First-principles data

Formula, Space group, Method, Remark, Magnetization M [μB per atom]
CoAl2, I4/mmm, DFT-r2SCAN, -, 0.00
C5H4, P1, r2SCAN+rVV10, -, 0.00
MgPdV₂O₆, "P1, no. 1", DFT-r2SCAN, -, 0.00
Mn₅NiSi₆, "P2₁/m, no. 11", DFT-r2SCAN, -, 0.00
SrCuScF₆, "P1̄, no. 2", DFT-r2SCAN, the magnetic order is undecided, 0.03
FeIrPt2, I4/mmm, DFT-r2SCAN, -, 1.24
ordered Ge₀.₂₅Si₀.₇₅, "P6̄m2, no. 187", DFT-r2SCAN, -, 0.00
La₂O₂Se, "P3̄m1, no. 164", r2SCAN+rVV10, -, 0.00